First-principles data

body-centered tetragonal niobium(IV) oxide (No. 88) by LDA -> calculated band gap E_g 0.32 eV; vs lab value: band gap 0.88 eV